Calculated properties

NiZrF6 in Fm-3m | r2SCAN+U | electron density-of-states effective mass: 37 mₑ | effective density of states at the conduction band edge at 300 K: 5.6e+21 cm^-3 | energy separation to the next conduction band of the same spin: 0.00 eV | hole eff. mass: 14 mₑ | valence band DOS mass: 33 mₑ | effective density of states in the valence band at 300 K: 4.7e+21 cm^-3
Sc4Zr3O12 in P-1, No. 2 | DFT (r2SCAN) | shear modulus μ: 79.4 GPa | elastic modulus: 209 GPa | Poisson's coefficient ν: 0.32 | mass per unit volume: 4.81 g/cm³ | hydrostatic bulk modulus: 193 GPa | universal elastic anisotropy (A_U): 0.68
Sr2Pd2In in C2/c, No. 15 | DFT (r2SCAN) | width of the energy range where the principal components of Re ε differ in sign: 0.00 eV | mean imaginary dielectric constant ε₂ due to interband transitions at wavelengths of 800 to 2500 nm: 39
EuBi2 in I41/amd, No. 141 | r2SCAN+rVV10 | mean atoms-in-molecules (AIM) charge on Eu: 1.26 e | mean atoms-in-molecules (AIM) charge on Bi: -0.63 e
LaMg4Cu in Pmma, No. 51 | DFT (r2SCAN) | per-atom electron population of the occupied La(5d) states: 2.9 | DOS-weighted average of E − E_F over occupied La 5d states: -1.22 eV | per-atom electron population of the occupied La(4f) states: 0.1 | DOS-weighted average of E − E_F over occupied La 4f states: -0.85 eV | per-atom electron population of the occupied Cu(3d) states: 9.8 | DOS-weighted average of E − E_F over occupied Cu 3d states: -3.22 eV
TiMoGaC in P63mc | DFT (r2SCAN) | interband contribution to ε_2 at 0.5 eV: 6.3 | interband contribution to ε_2 at 0.75 eV: 33 | interband contribution to ε_2 at 1 eV: 40 | interband contribution to ε_2 at 1.25 eV: 28 | interband contribution to ε_2 at 1.5 eV: 21 | interband contribution to ε_2 at 2 eV: 17
K3Ce2ErS6 in C2/m, No. 12 | r2SCAN+rVV10 | Er–S nearest-neighbor distance: 2.75 Å | Ce–S nearest-neighbor distance: 2.86 Å | K–S nearest-neighbor distance: 3.17 Å
YPd2Zn in P63/mmc, No. 194 | DFT (r2SCAN) | volume: 18.5 A^3/atom
OsTc2O8 in P-3m1, No. 164 | r2SCAN+rVV10 | effective mass of holes in the a–b plane: 0.40 mₑ | c-axis hole effective mass: 3.4 mₑ
GaOsO4 in I41md, No. 109 | DFT (r2SCAN) | mean atoms-in-molecules (AIM) charge on Ga: 2.05 e | mean atoms-in-molecules (AIM) charge on Os: 2.41 e | mean atoms-in-molecules (AIM) charge on O: -1.12 e
SrCrF4 in I4/mcm, No. 140 | r2SCAN+U | effective density of states in the valence band at 300 K: 1.7e+21 cm^-3 | energy separation to the next valence band of the same spin: 0.00 eV
MgPt2 in Pnma, No. 62 | DFT (r2SCAN) | electronic density of states at the Fermi level N(E_F): 0.43 per eV per atom
BaCd2(PO4)2 in R-3, No. 148 | hybrid DFT (HSE06) | calculated minimum direct band gap: 4.47 eV | calculated fundamental gap including spin–orbit effects: 4.45 eV
KVPS5 in C2/m, No. 12 | r2SCAN+rVV10 | potassium electric field gradient (V_zz): -1.39 ×10²¹ V/m² | potassium electric field gradient (EFG) asymmetry parameter: 0.50 | magnitude of e²qQ/h at the K site: 2.02 MHz | frequency of the uppermost K NQR line: 1.05 MHz | vanadium electric field gradient (V_zz): -4.99 ×10²¹ V/m² | vanadium electric field gradient (EFG) asymmetry parameter: 0.01
Ga4Bi3As in P-43m, No. 215 | r2SCAN+rVV10 | per-atom electron population of the occupied Ga(4s) states: 1.2 | DOS-weighted average of E − E_F over occupied Ga 4s states: -6.75 eV | per-atom electron population of the occupied Ga(4p) states: 1.9 | per-atom electron population of the occupied Bi(6s) states: 1.5 | DOS-weighted average of E − E_F over occupied Bi 6s states: -11.24 eV | per-atom electron population of the occupied Bi(6p) states: 3.3
Np4PuS10 in I4/m, No. 87 | DFT (r2SCAN) | formation energy per atom: -1.85 eV/atom